According to DFT-LDA, Ti2CSb in P63/mmc, #194 (remark: without LO-TO splitting) has an ω_max(Γ) of 618 cm-1.
According to SevenNet-l3i5+D3(BJ) (machine-learned potential), Al2Zn2Se5 in P-3m1, #164 (remark: without LO-TO splitting) has an ω_max(Γ) of 456 cm-1.
According to HSE06+D3(BJ), Ti2ZrSe6 in P-3m1, #164 (remark: without LO-TO splitting) has an ω_max(Γ) of 332 cm-1.
At the SOGGA11 level, Bi2O2S in P-3m1, #164 (-2% (0001) biaxial strain) (remark: without LO-TO splitting) shows an ω_max(Γ) of 375 cm-1.
At the PET-OMat-S (machine-learned potential) level, Pt2PdFe in P4/mmm, #123 (+1.5% strain along the [110] axis, no transverse cell relaxation) (remark: without LO-TO splitting) shows an ω_max(Γ) of 199 cm-1.
According to DFT (PBEsol), PdKCsSi2 in P-6m2, #187 (remark: without LO-TO splitting) has an ω_max(Γ) of 646 cm-1.
According to hybrid DFT (HSE06), RuCaO4 in I41/a, #88 (+1% biaxial (001) strain at constant perpendicular cell length) (remark: without LO-TO splitting) has an ω_max(Γ) of 869 cm-1.
According to DFT (PBEsol), D022 Ni3Ta in I4/mmm, #139 (-3.6% biaxial (001) strain at constant perpendicular cell length) (remark: without LO-TO splitting) has an ω_max(Γ) of 302 cm-1.
According to PET-OMat-S (machine-learned potential), AlFeMn in P4/nmm, #129 (remark: without LO-TO splitting) has an ω_max(Γ) of 347 cm-1.
At the DFT (PBEsol) level, SnTaCu in P63/mmc, #194 (remark: without LO-TO splitting) shows an ω_max(Γ) of 207 cm-1.
At the DFT (PBEsol) level, NbWMo4 in Cmm2 (remark: without LO-TO splitting) shows an ω_max(Γ) of 260 cm-1.
According to PET-MAD-S 1.6+D3(BJ) (machine-learned potential), CdFrCl3 in Pm-3m, #221 (remark: without LO-TO splitting) has an ω_max(Γ) of 243 cm-1.
At the DFT (r2SCAN) level, SnGeSi2O8 in P2/m (remark: without LO-TO splitting) shows an ω_max(Γ) of 923 cm-1.
At the DFT-LDA level, Pb2Cd2SeTe3 in R3m, #160 (remark: without LO-TO splitting) shows an ω_max(Γ) of 179 cm-1.
At the DFT (PBEsol) level, TaTi2Sb in P4/mmm, #123 (remark: without LO-TO splitting) shows an ω_max(Γ) of 256 cm-1.
At the MACE-MPA-0 (machine-learned potential) level, TiCo2Al2 in I4/mmm (at 6 GPa) (remark: doubtful: it relaxed to a cell whose proportions differ from the given one's by over 8%; without LO-TO splitting) shows an ω_max(Γ) of 346 cm-1.